DFT results

| Compound | Space group | System | Functional | Remark | Result |
|---|---|---|---|---|---|
| CsCl2 | #139 | Sr on the Cs site, substituted fraction x = 1/10 | MACE-MPA-0+D3(BJ) (machine-learned potential) | doubtful: the cell's symmetry or starting geometry may have kept it from a lower structure | substitution energy -2.94 eV |
| Pd3S2 (10-11) surface | #155 | slab thickness = 17.5 Å | HSE | - | work function 5.01 eV |